Calculated properties

Formula; Space group; System; Theory; Remark; Barrier for electrons from InP by HSE06 [eV]; Barrier for holes from InP by HSE06 [eV]; Limiting barrier from InP by HSE06 at the most stable face [eV]
ZrSnO4; Cmmm; (100) surface; band alignment (HSE06, as a correction to r2SCAN); -; -0.43; 2.97; -0.43
NdFeO3; Pnma; (100) surface; band alignment (HSE06, as a correction to r2SCAN); 4f levels left out; 1.12; 1.15; 1.12
weberite-type Ho3TaO7; -; (011)-oriented surface; band alignment (HSE06, as a correction to r2SCAN); 4f levels left out; 2.04; 1.72; 1.72